{"compound": "La₂Pt", "space_group": "Pnma, no. 62", "system": "(010) slab", "method": "DFT-r2SCAN", "surface energy [J m⁻²]": 0.75}
{"compound": "Sr2BN2Cl", "space_group": "Pnma", "method": "DFT-r2SCAN", "bulk elastic modulus [GPa]": 57}
{"compound": "AgNb₃VS₈", "space_group": "R3m, no. 160", "method": "r2SCAN+rVV10", "volumetric mass density [g/cm^3]": 4.77, "energy above the lowest-energy combination of other phases [meV atom⁻¹]": 46, "E_coh per atom [eV/atom]": 5.17, "N(E_F) [per eV per atom]": 0.36}
{"compound": "Pd₄GaAl₄", "space_group": "R3̄m, no. 166", "method": "DFT-r2SCAN", "bulk elastic modulus [GPa]": 149}
{"compound": "LiFeGeO₄", "space_group": "Pnma, no. 62", "method": "r2SCAN+U", "G-modulus [GPa]": 69, "modulus of elasticity [GPa]": 173}
{"compound": "Zr₂₅O₃₀SeS₁₉", "space_group": "I4, no. 79", "method": "DFT-HSE06", "calculated fundamental gap including spin–orbit effects [eV]": 1.79}
{"compound": "RbAl7O2N6", "space_group": "Pnma", "method": "DFT-HSE06", "calculated smallest direct gap [eV]": 4.81}
{"compound": "Zn₂₃Cr₇TiSnN₃₂", "space_group": "Cm, no. 8", "method": "DFT-r2SCAN", "average volume per atom [A^3/atom]": 11.5}
{"compound": "Co4GeP3", "space_group": "Pm", "method": "DFT-r2SCAN", "ΔH_f [eV/atom]": -0.43}
{"compound": "LaAlN2", "space_group": "P3121", "method": "r2SCAN+rVV10", "bulk elastic modulus [GPa]": 153}
{"compound": "Ag₂PbBeS₄", "space_group": "I4̄, no. 82", "system": "(213) slab", "method": "r2SCAN+rVV10", "remark": "may be polar", "surface energy [J m⁻²]": 0.59}
{"compound": "LaZr₂N₄", "space_group": "Pnma, no. 62", "method": "DFT-r2SCAN", "volumetric mass density [g/cm^3]": 6.54, "energy above the lowest-energy combination of other phases [meV atom⁻¹]": 172, "E_coh per atom [eV/atom]": 6.45, "N(E_F) [per eV per atom]": 0.38}
{"compound": "KCuNpS₃", "space_group": "Cmcm, no. 63", "method": "DFT-r2SCAN", "ΔH_f [eV/atom]": -1.55}
{"compound": "Zr2Fe3Ni", "space_group": "Pmma", "method": "DFT-r2SCAN", "ΔH_f [eV/atom]": -0.21}
{"compound": "barium tellurite", "space_group": "P2₁/m, no. 11", "method": "DFT-r2SCAN", "E_ST (hole) [eV]": 0.49, "depth of the in-gap state of the self-trapped hole [eV]": 1.56}
{"compound": "KZr₂N₃", "space_group": "I4/mmm, no. 139", "method": "DFT-HSE06", "calculated smallest direct gap [eV]": 2.17, "calculated fundamental gap including spin–orbit effects [eV]": 2.14}
{"compound": "ScIn₃S₆", "space_group": "R3, no. 146", "method": "DFT-r2SCAN", "G-modulus [GPa]": 30, "modulus of elasticity [GPa]": 80}
{"compound": "Nb₂PdS₆", "space_group": "C2/m, no. 12", "method": "r2SCAN+rVV10", "bulk elastic modulus [GPa]": 43}
{"compound": "KNaBaCu₄O₈", "space_group": "Amm2, no. 38", "method": "r2SCAN+U", "volumetric mass density [g/cm^3]": 4.41, "energy above the lowest-energy combination of other phases [meV atom⁻¹]": 21}
{"compound": "Cu₂GaBTe₄", "space_group": "I4̄, no. 82", "system": "(101) slab", "method": "r2SCAN+rVV10", "surface energy [J m⁻²]": 0.55}
{"compound": "CoPtN", "space_group": "P4/mmm, no. 123", "method": "DFT-r2SCAN", "ΔH_f [eV/atom]": 0.32}
{"compound": "Hf₂Ta₂GaC₃", "space_group": "R3̄m, no. 166", "method": "DFT-r2SCAN", "total magnetic moment per atom [μB per atom]": 0.00}
{"compound": "L21 Mn₂TiSi", "system": "(100) slab", "method": "DFT-r2SCAN", "surface energy [J m⁻²]": 1.76}
{"compound": "ZrCuSiAs-type LaZnAsO", "space_group": "P4/nmm, no. 129", "system": "(102) slab", "method": "DFT-r2SCAN", "valence band maximum below the vacuum level [eV]": 3.74}
{"compound": "Li3SbSe4", "space_group": "Pmn21", "system": "interstitial Ag", "method": "r2SCAN+rVV10", "remark": "may include the filling of a band", "single-atom silver binding energy in the host [eV]": -0.88}
{"compound": "W2Be3Si", "space_group": "Cmcm", "system": "(010) surface", "method": "DFT-r2SCAN", "surface energy [J m⁻²]": 2.44}
{"compound": "CrMoO4", "space_group": "C2/m", "method": "r2SCAN+U", "average volume per atom [A^3/atom]": 12.3}
{"compound": "Au₂Al₃Pb", "space_group": "P3̄m1, no. 164", "method": "DFT-PBEsol", "ΔH_f [eV/atom]": -0.32}
{"compound": "Ni6IrZn3Ga2", "space_group": "Pmmm", "system": "(311) surface, no spin", "method": "DFT-r2SCAN", "surface energy [J m⁻²]": 1.70}
{"compound": "Ga₂Zr₇N₇", "space_group": "P4/nmm, no. 129", "system": "(001) slab", "method": "DFT-r2SCAN", "surface energy [J m⁻²]": 0.78}
{"compound": "TaIrGe", "space_group": "P6̄2m, no. 189", "method": "DFT-r2SCAN", "remark": "the magnetic order is undecided", "maximum local moment m_max [μ_B]": 0.07, "saturation magnetization [T]": 0.04, "magnitude of the spin polarisation P at the Fermi energy [%]": 57, "lowest energy among non-FM spin configurations, referenced to FM [meV per magnetic atom]": 1}
{"compound": "luzonite Ga₀.₇₅Al₀.₂₅As", "method": "a learned potential, on slabs that it relaxed and DFT didn't", "mean surface energy γ of the equilibrium morphology (slabs relaxed by ML force field, not by DFT) [J m⁻²]": 0.93, "Wulff area fraction of the main facet family from slabs relaxed with a machine-learning potential but not with DFT [%]": 94, "Wulff shape flatness (MLIP-relaxed slabs, no DFT relaxation)": 1, "elongation of the Wulff polyhedron based on surface slabs relaxed by a machine-learned force field instead of DFT": 1, "Wulff shape sphericity (MLIP-relaxed slabs, no DFT relaxation)": 0.92}